Calculated properties

wurtzite GaN in P63mc, Ca on Ga's site, charge +1, spin 1, about Cs symmetry, nucleus: Ca with 4 N at 2.19 to 2.26 Å, part of the defect, 2.26 Å from the atom with the most spin
functional: DD-PBE0 on HSE06 geometries
N↑ − N↓ in the atom's Voronoi cell: 0.082 electrons

amorphous ternary oxide containing gallium and zinc in a mole ratio of 1 to 1, Ga atom (bonded to 4 O; 3.89 Å from the defect) at interstitial H (charge +1; as a hydroxyl; nearest metals Ga at 2.4 Å, Zn at 2.5 Å, Ga at 2.6 Å, Zn at 3.1 Å and Zn at 3.1 Å)
functional: LAK on r²SCAN geometries
remark: such values missed their lab check; a learned potential made the glass; includes a lasting rearrangement of the glass
⁷¹Ga C_Q: -10.0 MHz

hydroxylated ($\bar{1}$11) surface of monoclinic HfO$_2$ with 2.3 terminal and 2.3 bridging OH groups per nm², Sn atom (in C4H13N2OSn; bonded to 2 N and O, and to 2 O of the surface) of the adsorbed product of the step O-Sn(NMe2)3* + H2O → O-Sn(NMe2)2(OH)* + HNMe2 (earlier: Sn(NMe2)4 binds at O-H and loses NMe2 as HNMe2), surface concentration Γ = 0.76 nm⁻²
functional: PBEsol ΔSCF on r²SCAN+rVV10 geometries
remark: its lab check passed, but had no case like this; its calibration, in a metal, may not carry over; the product may have lower forms
E$_B$(Sn 3d5/2) (adsorbate-free surface E$_{vac}$ = 0, calibrated to one experimental line): 491.42 eV

ZrC in Fm$\bar{3}$m, cubic, migration of the iridium interstitial
functional: PBEsol on r²SCAN geometries
remark: not checked against measurements
barrier to long-range 3D migration: 1.76 eV
solution energy at the highest saddle point, relative to bulk Ir: 8.76 eV
true interstitial energy above the ground-state configuration on a host lattice site: 0.96 eV
migration barrier for purely interstitial diffusion, without occupying a host lattice site: 0.80 eV

As2Se3 in C2/m, interstitial Pd, in the growth that favours it most, with chemical potentials relative to the elements of -0.9 eV for Pd
functional: r²SCAN+rVV10 with HSE06 band edges
remark: a lower state may be missing; the defect may not keep this charge in a larger cell; not checked against measurements
energy of formation for net charge +3 with the electron chemical potential at the VBM: 0.79 eV

gas-phase oxidative addition Cu(hfac) + HI → CuH(hfac)I, hfac: hexafluoroacetylacetonate
functional: r²SCAN-D4 on a saddle from the learned potential OrbMol-v2
remark: not checked against measurements; DFT didn't confirm this saddle
triplet-path TS energy relative to the isolated reactants (electronic, no ZPE): 111.5 kJ/mol

SiCl$_3$OH(a) → SiCl$_2$OH(a) + Cl(a) on Si-terminated Mo$_3$Si(110) predosed to a coverage of 11.8 O atoms/nm², cell cross-section 1.35 nm^2
functional: optB88-vdW//rev-vdW-DF2
remark: the same calculation in rev-vdW-DF2 missed its lab check on clean surfaces' barriers; the layer has a lower arrangement that the search missed; the surface itself rearranges; the clean surface's value is doubtful
transition-state destabilization relative to the clean surface, both energies referenced to the gas (positive = less stable): 0.54 eV

2H-MoSe$_2$, cadmium atom occupying a molybdenum lattice site (CdMo)
functional: r²SCAN+rVV10 with HSE06 band edges
remark: such peaks were too low in GaN
PL peak position for radiative hole capture by the -2 charge state: 1.01 eV

hydroxylated (101) face of α-cristobalite SiO$_2$ with 4.9 OH nm⁻² present as single silanols, band of the antisymmetric Hf-Cl stretch of Cl bonded to Hf (one mode per cell) at the reacting site before the step O-HfCl3* + tBuOH → O-HfCl2(OtBu)* + HCl (earlier: HfCl4 binds at O-H and loses Cl as HCl), supercell cross-section 1.6 nm²
functional: rev-vdW-DF2
remark: not checked against measurements; less sure, as it couples to atoms that were held
IR intensity per cell with the field normal to the surface: 3.1 km/mol

an O vacancy with 2 N in place of 2 O beside it near the interface of amorphous HfO2 on amorphous InGa3Zn2O8, 0.7 Å into the amorphous InGa3Zn2O8 from interface 1
functional: HISS
remark: one site in one model; the glass itself may hold the carrier; involves a charge at which two N have bonded as N2 or its anion; the defect moves or rebonds away from this site; includes a wider rearrangement of the stack; the same calculation in HSE06 missed its lab check
thermodynamic transition level ε(+5/0) relative to the valence band maximum of amorphous InGa$_3$Zn$_2$O$_8$: 3.15 eV

Si(100)-2×1 with the dangling bond of every dimer atom saturated by one Cl, etch step Cl2(g) → Cl (held as an anion, near the surface but with no covalent bond to it) + Cl (on the site's neighbour Si and the site's own Si), with the surface's Si-Si (the named bond) parted (the first reaction of Cl2 near the Si-Si back bond of (*Ge)(*Si)SiCl2; once the site has reacted with 1 Cl2; Ge in place of one of the site's Si neighbours), supercell cross-section 1.18 nm²
functional: transition-state theory on HSE06-D3(BJ)//r²SCAN+rVV10 with a ωB97M-V cluster correction
remark: r2SCAN+rVV10 missed its lab check on barriers; another bond may react more easily; includes the strain of a crowded layer
log₁₀[r(1 Torr, 25 °C)/s⁻¹] for reaction from the gas phase (r per free site): -14.1
log₁₀[r(1 Torr, 250 °C)/s⁻¹] for reaction from the gas phase (r per free site): -6.9
log₁₀[r(1 Torr, 600 °C)/s⁻¹] for reaction from the gas phase (r per free site): -3.0
log10 k (k in s⁻¹, reaction from the adsorbed state, 25 °C): -7.3
log10 k (k in s⁻¹, reaction from the adsorbed state, 250 °C): 1.0

Ge-O bond breaking by HF$_2$⁻(aq) in GeO$_2$ modeled as a Ge(OH)F$_2$-OGe(OH)$_3$ cluster, 3 additional explicit water molecules, 1 M etchant, associative pathway, not the lowest path found
functional: ωB97M-V/C-PCM//B3LYP-D4
remark: this method missed its lab check
overall free-energy barrier ΔG‡ (25 °C, largest climb from the reactants or any earlier minimum): 36.9 kJ/mol